{"formula": "Zr2CN", "sg": "P4/mmm", "case": "neutral Zr vacancy (next to 6 N), 48-atom cell", "xc": "GGA-PBE", "mean outward shift of the defect site's first shell of neighbours [Å]": 0.096, "largest shift of a host atom [Å]": 0.115}
{"formula": "RuCoAl2", "sg": "P4/mmm, No. 123", "case": "neutral vacancy on the Ru sublattice, 32-atom cell", "xc": "GGA-PBEsol", "mean outward shift of the defect site's first shell of neighbours [Å]": -0.013, "largest shift of a host atom [Å]": 0.023}
{"formula": "Ti3MoSi8", "sg": "C222, No. 21", "case": "neutral vacancy on the Ti sublattice (site 2 of 2), 36-atom cell", "xc": "GGA-PBEsol", "mean outward shift of the defect site's first shell of neighbours [Å]": -0.054, "largest shift of a host atom [Å]": 0.160}
{"formula": "YLuF6", "sg": "P2/m, No. 10", "case": "neutral vacancy on the Y sublattice, 32-atom cell", "xc": "GGA-PBEsol", "mean outward shift of the defect site's first shell of neighbours [Å]": 0.343, "largest shift of a host atom [Å]": 1.726}
{"formula": "ZrAg", "sg": "R-3m", "case": "neutral Zr vacancy, 32-atom cell", "xc": "r²SCAN", "mean outward shift of the defect site's first shell of neighbours [Å]": -0.086, "largest shift of a host atom [Å]": 0.605}
{"formula": "TiRu2NbO8", "sg": "Cmm2, No. 35", "case": "neutral Nb-on-Ru antisite (site 1 of 2), 24-atom cell", "xc": "GGA-PBEsol", "mean outward shift of the defect site's first shell of neighbours [Å]": 0.021, "largest shift of a host atom [Å]": 0.239}
{"formula": "Sb4Se3Te3", "sg": "P-1, No. 2", "case": "neutral Te-on-Sb antisite (next to 2 Se and 4 Te), 30-atom cell", "xc": "GGA-PBEsol", "mean outward shift of the defect site's first shell of neighbours [Å]": 0.032, "largest shift of a host atom [Å]": 0.113}
{"formula": "Mg4AlSb", "sg": "R-3m, No. 166", "case": "neutral vacancy on the Mg sublattice (10-fold site), 24-atom cell", "xc": "GGA-PBEsol", "mean outward shift of the defect site's first shell of neighbours [Å]": -0.043, "largest shift of a host atom [Å]": 0.110}
{"formula": "C15 HfZn2", "sg": "Fd-3m, No. 227", "case": "neutral vacancy on the Zn sublattice, 24-atom cell", "xc": "GGA-PBE", "mean outward shift of the defect site's first shell of neighbours [Å]": -0.077, "largest shift of a host atom [Å]": 0.082}
{"formula": "ScInN2", "sg": "R-3m, No. 166", "case": "neutral In-on-Sc antisite, 28-atom cell", "xc": "GGA-PBEsol", "mean outward shift of the defect site's first shell of neighbours [Å]": 0.044, "largest shift of a host atom [Å]": 0.050}
{"formula": "Ta2NbN3", "sg": "Pmm2, No. 25", "case": "neutral vacancy on the Ta sublattice (site 3 of 3), 24-atom cell", "xc": "GGA-PBEsol", "mean outward shift of the defect site's first shell of neighbours [Å]": 0.069, "largest shift of a host atom [Å]": 0.123}
{"formula": "InGaAl2P4", "sg": "R3m, No. 160", "case": "neutral P-on-Ga antisite, 32-atom cell", "xc": "GGA-PBEsol", "mean outward shift of the defect site's first shell of neighbours [Å]": -0.042, "largest shift of a host atom [Å]": 0.135}
{"formula": "Mg3CdS4", "sg": "R3m, No. 160", "case": "neutral Mg-on-Cd antisite, under -1.5% of biaxial strain in the (111) plane, 32-atom cell", "xc": "GGA-PBEsol", "mean outward shift of the defect site's first shell of neighbours [Å]": -0.075, "largest shift of a host atom [Å]": 0.075}
{"formula": "GaAlN2", "sg": "Cm, No. 8", "case": "neutral vacancy on the N sublattice (site 1 of 6), 36-atom cell", "xc": "GGA-PBEsol", "mean outward shift of the defect site's first shell of neighbours [Å]": -0.085, "largest shift of a host atom [Å]": 0.133}
{"formula": "PbSnO2", "sg": "P4/nmm, No. 129", "case": "neutral Pb-on-Sn antisite, 32-atom cell", "xc": "PBE+D3(BJ)", "mean outward shift of the defect site's first shell of neighbours [Å]": 0.084, "largest shift of a host atom [Å]": 0.084}
{"formula": "SiGe", "sg": "C2/m", "case": "neutral Si vacancy (site 2 of 3), 36-atom cell", "xc": "GGA-PBE", "mean outward shift of the defect site's first shell of neighbours [Å]": -0.136, "largest shift of a host atom [Å]": 0.455}
{"formula": "ScGaAlN3", "sg": "P3m1, No. 156", "case": "neutral Ga-on-Al antisite, 24-atom cell", "xc": "GGA-PBE", "mean outward shift of the defect site's first shell of neighbours [Å]": 0.038, "largest shift of a host atom [Å]": 0.039}
{"formula": "Cu2NI", "sg": "I-4m2, No. 119", "case": "neutral vacancy on the Cu sublattice, 36-atom cell", "xc": "DFT-LDA", "mean outward shift of the defect site's first shell of neighbours [Å]": 0.041, "largest shift of a host atom [Å]": 0.206}
{"formula": "TaSnS4", "sg": "P2/m, No. 10", "case": "neutral vacancy on the S sublattice (next to 2 Sn and 1 Ta), 24-atom cell", "xc": "PBE+D3(BJ)", "mean outward shift of the defect site's first shell of neighbours [Å]": 0.038, "largest shift of a host atom [Å]": 0.459}
{"formula": "CoNi3Si8", "sg": "Fmmm, No. 69", "case": "neutral vacancy on the Si sublattice, 24-atom cell", "xc": "GGA-PBE", "mean outward shift of the defect site's first shell of neighbours [Å]": 0.015, "largest shift of a host atom [Å]": 0.069}
{"formula": "Zr2Sn2S7Se", "sg": "Cm, No. 8", "case": "neutral Sn-on-S antisite (site 2 of 5), 24-atom cell", "xc": "r²SCAN", "mean outward shift of the defect site's first shell of neighbours [Å]": 0.122, "largest shift of a host atom [Å]": 0.430}
{"formula": "CaGa2", "sg": "P6_3/mmc, No. 194", "case": "neutral vacancy on the Ca sublattice, 24-atom cell", "xc": "GGA-PBE", "mean outward shift of the defect site's first shell of neighbours [Å]": -0.077, "largest shift of a host atom [Å]": 0.154}
{"formula": "SiGe7", "sg": "P3m1, No. 156", "case": "neutral vacancy on the Ge sublattice (site 3 of 7), 72-atom cell", "xc": "GGA-PBEsol", "mean outward shift of the defect site's first shell of neighbours [Å]": -0.387, "largest shift of a host atom [Å]": 0.402}
{"formula": "In3AlP3Sb", "sg": "R3m, No. 160", "case": "neutral vacancy on the Al sublattice, 32-atom cell", "xc": "r²SCAN", "mean outward shift of the defect site's first shell of neighbours [Å]": 0.087, "largest shift of a host atom [Å]": 0.376}